DFT results

MoTlOCl4 (C2), +0.75% biaxial strain in the (100) plane by rVV10 → maximum atom-resolved spin moment 0.456 μ_B, strain energy per atom 0.356 meV/atom, average in-plane stress (tensile positive) 0.315 GPa
La2LuO3 (P-3m1) by HSE06 hybrid DFT → computed band-gap energy 0.00 eV
LuZn3InO6 (R3m) by r2SCAN meta-GGA → average electron effective mass 0.23 m_e
Cu4TiTe4 (I-42m), at 4 GPa by WC+SOC → computed minimum direct energy gap 1.063 eV